a shorted capacitor of polar (Pca21) Hf0.5Zr0.5O2 (001) between O-ended IrO2(100) electrodes, 8 cation planes thick, ordered alloy, rutile IrO2 strained to fit the film, abrupt single-domain model, polarization counted from cubic fluorite, with 1 O added for each outermost cation at its top interface, at the bottom electrode | PBEsol on r2SCAN+rVV10 geometries (remark: the same calculation in r2SCAN+rVV10 missed its lab check; carriers spilled into the film in r2SCAN+rVV10, so barriers and fields reflect a pinned band edge, not the interface; includes any change in the interface's bonding) | switching-induced shift of the electron injection barrier (P away from minus toward the electrode) 1.73 eV
zircon-type HfSiO₄, vacancy–H defect pair (V(O)–Hᵢ), charge -3, atom: Si with 1 H at 1.75 Å, 3 O at 1.76 to 1.79 Å and 1 Hf at 2.52 Å, 1.2 Å from the defect | HSE06 ΔSCF on r2SCAN geometries (remark: such values missed their lab check; the frozen core may make Si's shifts 10 to 20% too large) | Si 2p core-level binding energy shift from the defect-free crystal -3.21 eV
thermal atomic layer deposition of iridium from [Ir(C₂H₄)₂(acac)] and B₂H₆ on the Ir(100) surface, doses: 10 Pa for 2 s then 100 Pa for 10 s, with 5 s purges, acac: acetylacetonate | a mean-field microkinetic model on optB88-vdW//rev-vdW-DF2 (worse than guessing on published processes) (remark: this model missed its lab check; the precursor already loosens a ligand as it lands; the model has no sink for the precursor's carbon, so any that stays limits growth; saturation is unsure, as dense layers rebuild the surface; no growth of Ir, with solid B favoured; that may be false, as this functional puts deposition too far uphill) | net areal density of Ir atoms added per cycle at 200 °C 0.00 atoms/nm² | net areal density of Ir atoms added per cycle at 300 °C 0.00 atoms/nm² | net areal density of Ir atoms added per cycle at 400 °C 0.00 atoms/nm²
hydroxylated (-111) facet of m-HfO₂ bearing 2.3 terminal and 2.3 bridging OH groups plus 2.3 adsorbed H₂O per nm², O atom (bonded to H and C, and to Hf of the surface) of intact adsorbed MeOH, coverage 0.76 per nm² | HSE06 ΔSCF on r2SCAN+rVV10 geometries (remark: not checked against measurements) | shift in oxygen 1s binding energy from that of oxygen bonded to hydrogen and carbon in methanol vapour -0.41 eV
(110) In₀.₅Ga₀.₅As capped with Al₂O₃, added F atom (bonded to 1 Al at 1.83 Å and 1 Ga at 2.02 Å with an angle of 147°; 0.3 Å into the amorphous Al2O3 from the interface) at a Ga dangling bond (backed by three As) with added F (charge 0; 0.6 Å into the In0.5Ga0.5As from the interface) in a stack | r2SCAN ΔSCF on HSE06 geometries (remark: atoms' shifts narrowly missed their lab check; one small model of the interface; the alloy is an ordered stand-in) | F 1s line position on the binding-energy scale (In₀.₅Ga₀.₅As VBM at zero, calibrated to one measured line) 685.46 eV
alpha-quartz SiO₂, C–Hf defect pair (C(Si)–Hf(Si)), in its lowest form at each charge | r2SCAN (remark: the supercell may bias an open shell's anisotropy; not checked against measurements) | min eig(Pij), elastic dipole tensor, q = +1, EF − E_VBM = 0 (positive for expansion) 0.4 eV | middle principal elastic dipole moment at charge +1, Fermi level at VBM (sign convention: positive expands the crystal) 2.3 eV | largest eigenvalue of the defect force-dipole tensor at charge +1, with the Fermi level at the valence band edge (positive when the defect expands the lattice) 6.9 eV
a-InGaZnO (In:Ga:Zn = 4:1:1), O atom (of a hydroxyl; neighbours In at 2.14 Å (which has 5 O), Zn at 2.21 Å (4 O), In at 2.27 Å (6 O); H at 0.984 Å; 0.98 Å from the defect) at interstitial H (charge -1; as a hydroxyl; nearest metals In at 2.4 Å, Ga at 2.5 Å, In at 2.5 Å, In at 2.6 Å and Zn at 2.7 Å) | HSE06 on r2SCAN geometries (remark: such values missed their lab check; a learned potential made the glass; it may ionize in a larger cell; metals trap two of the electrons, and in HSE06 such forms are almost never as stable as charge +1; includes a lasting rearrangement of the glass) | oxygen-17 quadrupolar coupling C_Q -5.29 MHz | asymmetry parameter η of the electric field gradient tensor 0.71
cubic Y2O3 in Ia-3, Al on Y's site next to N on O's site, charge +3, C1 symmetry, local vibrational mode: the 4th highest of 6, mainly a stretch of O-Al | r2SCAN (remark: its lab check passed, but had no case like this) | harmonic wavenumber 690 1/cm | harmonic frequency ω with nitrogen-15 substituted for the defect's nitrogen-14 atom 690 1/cm | harmonic wavenumber after ¹⁶O → ¹⁸O isotopic substitution of one oxygen atom 1.78 Å from the defect's aluminum 675 1/cm
amorphous indium gallium zinc oxide (In:Ga:Zn = 10:1:1 in atomic ratio) with interstitial fluorine, mean over sites | HISS (remark: a learned potential made the glass; not checked against measurements; a lower hop is often missed; one hop doesn't show how mobile it is; the sites that gave a value needn't be typical) | smallest single-hop migration energy barrier for F at charge -1 1.24 eV
the gas-phase dissociative electron attachment e⁻ + V(NtBu)H3 → V(NtBu)H2⁻ + H | r2SCAN-D4//ωB97X-D3(BJ) (remark: not checked against measurements) | Eth (thermochemical, 0 K) 1.02 eV
theta-Al₂O₃ in C2/m, monoclinic, F atom occupying an O lattice site, on the O site with 3 Al neighbours at a mean 1.79 Å, net spin 1 μB at charge 0 and 0 μB at charge -1, in a metastable form at charge -1 | HSE06 (remark: one charge is never the lowest (negative U); such values missed their lab check) | PL FWHM (0 K, hole capture, initial charge -1) 0.73 eV
single N₂ molecule + free-standing graphene with a 6-atom, single-hexagon pore, chemisorbed | HSE06-D3(BJ) on r2SCAN+rVV10 geometries (remark: one such state, which may not be the lowest) | μ_anti,max (PAW sphere) 0.59 μ_B | magnitude of the largest atomic moment in its PAW sphere 0.59 μ_B
single Al adatom at an W-substituted A-type step of Al(111), with every second edge atom replaced by W | RPBE (remark: the same calculation in r2SCAN+rVV10 missed its lab check on barriers; the adatom is metastable, as it's lower once it enters or rearranges the surface; the added element's arrangement is assumed) | hopping activation energy on the upper side of the step, on the terrace 0.213 eV | Schwoebel barrier for exchange at the step edge (descent saddle less terrace saddle) -0.082 eV
the aqueous equilibrium [Ce(H2O)8]³⁺ + H2P2O7²⁻ ⇌ [Ce(H2P2O7)(H2O)7]⁺ + H2O, ligand, in any protonation state: pyrophosphate | ωB97M-V/C-PCM//B3LYP-D4 with no outer waters (remark: the same calculation in ωB97M-V/SMD missed its lab check) | base-10 logarithm of the binding constant K at 25 °C 27.5
AlN, Ti–H defect pair (Ti(Al)–Hᵢ), net spin 0 μB at charge 0 and 1 μB at charge -1 | r2SCAN (remark: such energies were too low in their lab check) | vertical emission energy for radiative electron capture at charge state 0 0.38 eV | vertical excitation energy from the defect level to the CBM, initial charge state -1 1.81 eV | vertical emission energy for radiative hole capture at charge state -1 3.10 eV | vertical photoionization energy for hole emission from charge state 0 4.53 eV
F on O's site in amorphous In-Ga-Zn oxide (In:Ga:Zn = 1:3:6), at an O site originally bonded to Ga at 1.83 Å, Zn at 1.94 Å, Zn at 1.94 Å, Zn at 2.40 Å, Fermi level at the conduction band minimum, against ½F2 and ½O2 | DD-PBE0 (remark: a learned potential made the glass; not checked against measurements; one site in one model) | defect formation energy E^f[X^q] for q = +1 -0.11 eV
unsaturated Si bond on an Si atom bonded to one Ge, one O and one Si near the interface of HfO₂/SiO₂ on Si₀.₅Ge₀.₅(001) with the in-plane lattice constant of Si, 0.4 Å into the Si0.5Ge0.5 from interface 4, the lower (001) face of Si0.5Ge0.5 against SiO2, total charge 0, reaction: Si-H + H2O → Si-OH + H2 | HISS (remark: one path at one site in one model; the products have a lower arrangement; not checked against measurements) | reverse reaction barrier 1.56 eV
germanium at the coincidence-lattice interface of iridium (111) with the oxygen-terminated (0001) face of α-quartz SiO₂, most stable site, one solute atom per 0.83 nm², matched at 13:4 surface cells, rotated by 13.9°, SiO2 strained by -0.4% and -0.4% | r2SCAN (remark: an idealized interface, with no sites tried inside the SiO2; the partner has distorted) | shortest Ge–O interatomic distance involving the solute 1.77 Å | shortest Ge–Ir interatomic distance involving the solute 2.40 Å | Bader charge of solute Ge 1.62 e | V_Voronoi of the Ge solute 11.9 Å^3
hexagonal La2O3 in P-3m1, F on O's site next to Ge on La's site, charge +2, on the O site with 6 La at 2.73 Å | r2SCAN | average partial charge from Bader analysis of 2 lanthanum atoms 4.2 Å away from the defect center 2.11 e | average partial charge from Bader analysis of 2 oxygen atoms 4.3 Å away from the defect center -1.37 e | average partial charge from Bader analysis of 2 lanthanum atoms 5.0 Å away from the defect center 2.12 e
monoclinic ZrO₂ in P2₁/c, monoclinic, Se atom occupying an O lattice site, charge +1, spin 1/2, on the O site with 3 Zr at a mean 2.09 Å, about C1 symmetry, nucleus: O with 3 Zr at 2.09 to 2.18 Å, 3.04 Å from the atom with the most spin | PBEsol on HSE06 geometries (remark: this charge is never the stable one) | isotropic ¹⁷O HFCC -5.19 MHz | axial component of the ¹⁷O hyperfine tensor, (A∥ − A_iso)/2 -4.01 MHz | ¹⁷O nuclear quadrupole coupling e²Qq/h 1.29 MHz | net unpaired spin inside the atomic Voronoi polyhedron 0.030 electrons
O interstitial in amorphous In-Ga-O (In:Ga = 1:1), at a site where it rests at charge 0 as a peroxide ion, with O bonded to Ga at 1.90 Å, In at 2.18 Å, In at 2.53 Å, and O bonded to In at 2.13 Å, In at 2.43 Å | r2SCAN (remark: a learned potential made the glass; not checked against measurements, and a related check on crystals missed; a single hole may be bound too weakly; one site in one model; a lower form of another sort isn't counted) | (0/-1) defect level below the bottom of the conduction band 0.88 eV | (-1/-2) defect level below the bottom of the conduction band 1.23 eV | (0/-1) defect level above the top of the valence band 0.59 eV | (-1/-2) defect level above the top of the valence band 0.25 eV
clean GaN(10-10), band of the Ga-Cl stretch of Cl bonded to Ga (one mode per cell) at the reacting site after the step HfCl4 → HfCl3* + Cl*, 1.0 nm² cell | PBEsol (remark: not checked against measurements; the product may have lower forms; less sure, as it couples to atoms that were held) | infrared band strength per cell for out-of-plane polarisation 1.8 km/mol
a 3-atom Pd cluster on monolayer MoSe2, unreacted with the surface | r2SCAN+rVV10 (remark: this method missed its lab check) | flat-lying to heaped or upright conversion energy 1.41 eV
bilayer of H-MoSTe (S-Mo-Te from the bottom) on H-MoSTe (Te-Mo-S from the bottom) in AbA AcA stacking, sites lettered from the bottom, anions in capitals | rev-vdW-DF2 (remark: not checked against measurements; sensitive to the choice of valence shells) | ΔE relative to AbA BaB stacking 73.87 meV per unit cell | spacing of the atomic planes bounding the van der Waals gap 3.557 Å